Simulation summary

4H hexagonal Ag, +2.25% shear deformation between [1-100] and [0001] by GGA-PBE → average distance from each atom to its closest neighbor 2.919 Å, minimum distance from Ag to its nearest neighbors 2.919 Å, longest Ag bond length in the first coordination shell 2.982 Å
TlInS2-II, +6.75% shear deformation between [0001] and [11-20] by GGA-PBEsol → average distance from each atom to its closest neighbor 2.703 Å, minimum distance from S to its nearest neighbors 2.597 Å, longest S bond length in the first coordination shell 2.677 Å
ordered Sc0.5In0.5N (#12), +1.6% uniaxial deformation along [001], cell otherwise fixed by GGA-PBE → average distance from each atom to its closest neighbor 2.291 Å, minimum distance from Sc to its nearest neighbors 2.252 Å, longest Sc bond length in the first coordination shell 2.348 Å
orthorhombic MgGeN2 (#33), +3% uniaxial deformation along [010], cell otherwise fixed by GGA-PBEsol → average distance from each atom to its closest neighbor 1.930 Å, minimum distance from Ge to its nearest neighbors 1.868 Å, longest Ge bond length in the first coordination shell 1.891 Å